Simulation summary

Within DFT (LDA), the (110) surface of Pd3Te2 (Cmcm) (3.7 Å film) (remark: doubtful: it includes the strain energy of another functional's geometry) is found to have an E$_{surf}$ of 1.1 J/m^2.